crystal  space group  theory  result
Ca2SnF8  C2/m  PBEsol  εs 8.0
CsI2Cl  R-3m  PBEsol  highest zone-center phonon frequency of the computed cell 205.2 cm⁻¹; formation energy referenced to the R-3m phases of CsCl3 and CsI3 105.6 meV atom⁻¹